1. α-cristobalite SiO2(101) with 4.9 single silanols per nm², band of the Si-O stretch of OH bonded to Hf and Si (one mode per cell) at the reacting site before the step O-HfCl3* + H2Se → O-HfCl2(SeH)* + HCl (earlier: HfCl4 binds at O-H and loses Cl as HCl), 1.6 nm² cell: rev-vdW-DF2 (remark: not checked against measurements; less sure, as it couples to atoms that were held) infrared intensity I<sub>⊥</sub> (per cell, field perpendicular to the surface plane) 47 km/mol